Calculated properties

crystal & space group & system & method & work function Φ [eV] & expt. \\
\hline
Au6InAl2 & C2/c & (111) surface & r2SCAN+rVV10 & 4.75 & - \\
TiAg3 & P4/nmm & (104) surface & DFT-PBEsol & 4.47 & - \\
TiTc$_2$Sb(110) slab & Fm$\bar{3}$m & - & DFT (r2SCAN) & 4.29 & - \\
Cu2SnSe2S & Cmc21 & (310) surface & DFT (r2SCAN) & 5.18 & - \\
V$_2$IrB$_2$(031) slab & Pnnm & - & DFT (r2SCAN) & 4.89 & - \\
1T-silicon ditelluride(01$\bar{1}$3) slab & - & - & r2SCAN+D4 & 4.89 & - \\
La$_2$Ga$_2$Si(010) slab & Cmcm & - & r2SCAN+rVV10 & 2.29 & - \\
Zr & Fm-3m & (100) surface & DFT (r2SCAN) & 3.85 & Zr (hcp, P63/mmc): work function = 4.1 eV (298.15 K) \\
Cr3GeN & P-421m & (100) surface & DFT-PBEsol & 3.83 & - \\
Zr3AsN & Cmcm & (010) surface & DFT (r2SCAN) & 4.48 & - \\
anti-NiAs-type niobium nitride(20$\bar{2}$3) slab & - & - & DFT-PBEsol & 3.65 & NbN (phase not stated): work function = 3.92 eV \\
Hf$_3$Se(112) slab & Cmcm & - & DFT (r2SCAN) & 3.85 & - \\